Computed values

We ran LDA (VWN) on rhombohedral InScGe2Sb2Te8 [R3m] (remark: doubtful: it includes the strain energy of another functional's geometry) and found that its alloy formation enthalpy from the R3m parent compounds ScGeSbTe4 and InGeSbTe4 is 3.693 meV atom⁻¹. When an orthorhombic ordered CuIn0.5Al1.5(110) slab [Fmm2] (t_film = 6.5 Å) is calculated with WC (remark: doubtful: it includes the strain energy of another functional's geometry), the surface energy is 1.17 J m⁻². When trigonal Al2GaAs3 [P3m1] is calculated with r2SCAN meta-GGA, the unit-cell parameter a is 4.014 angstrom and the lattice parameter c is 9.825 angstrom. When orthorhombic FeNa2O4 [Cmcm] is calculated with HSEsol, the calculated max. energy gap near EF is 2.761 eV, the calculated energy gap between occupied and unoccupied states is 2.761 eV and the largest local magnetic moment (spin contribution) is 1.477 Bohr magnetons. When the (001) surface of scheelite-type PbWO4 [I41/a] (5.8 Å film) is calculated with DFT-LDA, the surface energy is 0.42 J m⁻². When neutral Mo_Fe (10-fold site) in tetragonal Al2Fe3Mo3C2 [P-4m2] (relative to the pure elements, supercell of 30 atoms) is calculated with DFT (PBE), the energy of formation is 0.53 eV. When monoclinic SnGeSb2Se5 [Cm] is calculated with DFT (PBE), the E_f is -0.26 eV/atom. We ran DFT (PBEsol) on Sn_V in cubic VRbF3 [Pm-3m] (site fraction 1/8) and found that its substitution energy E_sub is 1.66 eV. We ran PET-OMat-S (machine-learned potential) on a wurtzite-derived ZnSiN2(100) slab (t_film = 5.3 Å) and found that its surface energy is 1.60 J m⁻². When a trigonal In3Ag5(11-20) slab [P-3m1] (t_film = 7.8 Å) is calculated with PET-OMat-S (machine-learned potential), the surface energy is 0.51 J m⁻². We ran PET-OMat-S (machine-learned potential) on monoclinic ordered In0.5Ga0.5Sb [Cm] and found that its E_f is 0.01 eV/atom. When the (001) surface of HfTiSi4 [P2/c] (8.4 Å film) is calculated with DFT (PBE), the calculated electronic band gap is 0.00 eV.